r2SCAN-D4/SMD//B3LYP-D4 run on wet-etch step in which NH₃ in water breaks the Si-O bond of the SiO₂ cluster model Si(OSiH₃)F₂-OSiH₃, 3 further explicit waters, etchant at 1 mol/L, associative path (remark: this method missed its lab check; the change with temperature is unreliable) finished: log10 of the Eyring rate per bond in s⁻¹ (80 °C, 1 mol/L of etchant) = 2.9
rev-vdW-DF2 run on SiH₂Br₂ on the Si/Ti-terminated C54 TiSi₂(131) surface (a < b < c setting) (remark: an adsorbate has partly split; some starts fell apart, so it may be short-lived) finished: shortest bond from adsorbate Br to surface Ti = 2.65 Å, shortest bond from adsorbate Si to surface Si = 2.40 Å, shortest bond from adsorbate Si to surface Ti = 2.69 Å, shortest bond from adsorbate H to surface Ti = 2.00 Å, longest Br-Si bond length within the adsorbate = 2.85 Å, longest Si-H bond length within the adsorbate = 1.59 Å
a mean-field microkinetic model on optB88-vdW//rev-vdW-DF2 (worse than guessing on published processes) run on thermal ALD growth of molybdenum on the Mo(111) surface from sequential pulses of Mo((CH₃)₃CN)2(N(CH₃)₂)2 and then O₂, doses: 10 Pa for 2 s then 100 Pa for 10 s, with 5 s purges (remark: this model missed its lab check; the model has no sink for the precursor's carbon, so any that stays limits growth; saturation is unsure, as dense layers rebuild the surface; no growth of Mo, with solid MoO2 favoured; that may be false, as this functional puts deposition too far uphill) finished: net Mo growth per cycle (100 °C) = 0.00 atoms/nm², net Mo growth per cycle (200 °C) = 0.00 atoms/nm², net Mo growth per cycle (300 °C) = 0.00 atoms/nm²
HSE06 + Boltzmann transport with a constant mean free path run on LaPdSb₂ (space group P4/nmm), r2SCAN structure (remark: the same calculation in r2SCAN missed its lab check; without dispersion, so weakly bound layers or chains may lie too far apart; the mean Hall coefficient's sign depends on the scattering that is assumed; so anisotropic that a polycrystal's value can lie far from the mean) finished: ordinary weak-field Hall coefficient at 295 K (negative if electron-like) (field along a) = 4.26 ×10⁻¹⁰ m³/C, ordinary weak-field Hall coefficient at 295 K (negative if electron-like) (field along c) = 3.98 ×10⁻¹⁰ m³/C, ordinary weak-field Hall coefficient at 295 K (negative if electron-like) (averaged over directions) = 4.17 ×10⁻¹⁰ m³/C
r2SCAN+rVV10 run on HI/Si(100)-(2×1)-Cl (one Cl bonded to each dimer atom), coverage 0.85 per nm², intact finished: shortest nonbonded distance from adsorbate I to surface Cl = 4.07 Å, largest change in I-H bond length on adsorption = 0.001 Å
LAK + Boltzmann transport with a constant mean free path run on SrNb₄O₆ (space group P4/mmm), r2SCAN structure (remark: not checked against measurements) finished: transverse orbital magnetoresistance Δρ/ρ (averaged over three axes, with field times mean free path at 100 T nm) = 2.4 %, transverse orbital magnetoresistance Δρ/ρ (averaged over three axes, with field times mean free path at 1000 T nm) = 110 %, longitudinal orbital magnetoresistance Δρ/ρ (averaged over three axes, with field times mean free path at 100 T nm) = 2.0 %, longitudinal orbital magnetoresistance Δρ/ρ (averaged over three axes, with field times mean free path at 1000 T nm) = 34 %
DFT (r2SCAN) run on amorphous In-Ga-Zn oxide (In:Ga:Zn = 1:2:1), Ga atom (bonded to 4 O; 2.89 Å from the defect) at an O vacancy holding one H (charge -1; as H on metal; the missing O was bonded to 3 In and 1 Ga; nearest metals Ga at 2.3 Å, In at 2.3 Å, In at 2.4 Å, In at 2.5 Å and Zn at 3.1 Å) (remark: such values missed their lab check; a learned potential made the glass; it may ionize in a larger cell; metals trap two of the electrons, and in HSE06 such forms are almost never as stable as charge +1; includes a lasting rearrangement of the glass) finished: quadrupole coupling C_Q of ⁷¹Ga = -15.9 MHz, field-gradient asymmetry η = 0.43
r2SCAN on r2SCAN+rVV10 geometries run on amorphous Si₃₀B₈O₇₂ (borosilicate glass, 4 B : 15 Si), reaction B-O + HF → B-F + H-O of one molecule with one B-O bond, lowest found in a search over such bonds (remark: the same calculation in r2SCAN+rVV10 missed its lab check on reaction energies; the glass is a bond-switching model) finished: reaction energy (from the free gas and the empty glass, negative if favourable) = -0.91 eV